Simulation summary

Within r²SCAN on r²SCAN+rVV10 geometries, a C atom (in C7H20HfN3; bonded to 3 H and N; one of 3 alike) of the adsorbed product of the step O-Hf(NEtMe)3* + MeNH2 → O-Hf(NHMe)(NEtMe)2* + HNEtMe (earlier: Hf(NEtMe)4 binds at O-H and loses NEtMe as HNEtMe) on α-cristobalite SiO2(101) with 4.9 single silanols per nm² (coverage 0.61 per nm²) (remark: the product may have lower forms) is found to have a ground-state q_Bader(C) of 0.38 e, a C Bader charge (core-hole state, incl. hole charge) of -0.75 e, an extra electrons in the adsorbate's Bader volumes with the core hole relative to the ground state (overestimate of charge transfer) of 0.09 and a full span of initial-state C 1s XPS shifts within the set of like atoms (highest − lowest) of 0.38 eV. Within rev-vdW-DF2, CH3NC(CH3)NCH2 adsorbed on Al-terminated RuAl(100) is found to have a minimum bond length from adsorbed-species carbon to surface aluminum of 2.07 Å, a minimum bond length from adsorbed-species nitrogen to surface aluminum of 1.95 Å, a longest intra-adsorbate C-N bond length of 1.49 Å and an adsorbate C–C bond length of 1.51 Å. a free-standing (011) slab of polar orthorhombic (Pca21) ZrO2 with 8 cation layers (polar axis along c, 3 HCl adsorbed on each surface per 38 Å² cell) was studied in PBEsol on r²SCAN+rVV10 geometries (remark: not checked against measurements), where its energy of the parent bulk crystal relative to the bulk monoclinic (P21/c) phase equals 52.3 meV per cation. Within r²SCAN, the Σ29 (423)[11-2] symmetric tilt grain boundary in CsCl-type IrAl is found to have a distance from the centre of the largest interstitial void to the nearest atomic nucleus of 2.08 Å. Within r²SCAN+rVV10, a single Mo adatom on Si(100)-(2×1), with one F on each dimer atom (including any reaction with the surface) (remark: this method missed its lab check; an atom lies within the surface; it reacts with the surface, and a lower structure may well be missing) is found to have an energy required to remove the adatom from the surface to vacuum as a free atom of 2.85 eV. An O atom (bonded to 1 In, 2 Ga and 1 Zn; 2.52 Å from the defect) at an O vacancy holding one H (charge +1; as H on metal; the missing O was bonded to 1 In, 1 Ga and 2 Zn; nearest metals Zn at 1.7 Å, Zn at 1.8 Å, Ga at 2.1 Å, In at 3.0 Å and Zn at 3.2 Å) in amorphous InGaZnO4 generated with a cooling rate of 3 K/ps was studied in LAK on r²SCAN geometries (remark: such values missed their lab check; a learned potential made the glass; includes a lasting rearrangement of the glass), where its ¹⁷O NMR quadrupolar coupling parameter C_Q equals -2.66 MHz. the gas-phase dissociative ionization e⁻ + Al(NMe2)2 → Al(NMe2) + NMe2⁺ + 2 e⁻ was studied in CCSD(T)//ωB97X-D3(BJ) (remark: not checked against measurements; a ground state's spin is unsure; the ion is taken intact, though it has a lower isomer), where its thermodynamic threshold energy at 0 K equals 10.95 eV. O-doped wurtzite AlN with O on 6.25% of anion sites and charge-compensating vacancies on 2.08% of cation sites ((0001) film, biaxial misfit strain -3%, Al47N45O3 computational cell) was studied in PBEsol (remark: not checked against measurements), where its open-circuit LA velocity along c, v_L^D equals 11.33 km/s.